DFT results

transition-state theory on HSE06-D3(BJ)//r²SCAN+rVV10 with a ωB97M-V cluster correction gives the reaction B-O-H* + Sn(NMe2)4 → B-O-Sn(NMe2)3* + HNMe2 (next cycle's ligand exchange; following O-H* + BCl3 → O-BCl2* + HCl and then O-BCl2* + H2O → O-BCl(OH)* + HCl and then O-BCl(OH)* + H2O → O-B(OH)2* + HCl; the grafted B is bonded to one O of the surface) on α-cristobalite SiO2(101) surface with 4.9 single silanol groups/nm² (A_cell = 1.63 nm²) (remark: r2SCAN+rVV10 missed its lab check on barriers; a lower path may exist; the products lie above the transition state) a log10 of the first-order rate constant in s⁻¹ for barrier crossing from the adsorbed state at 100 °C of 6.1, a log10 of the first-order rate constant in s⁻¹ for barrier crossing from the adsorbed state at 200 °C of 7.4, a log10 of the first-order rate constant in s⁻¹ for barrier crossing from the adsorbed state at 300 °C of 8.2 and a log10 of the first-order rate constant in s⁻¹ for barrier crossing from the adsorbed state at 400 °C of 8.8.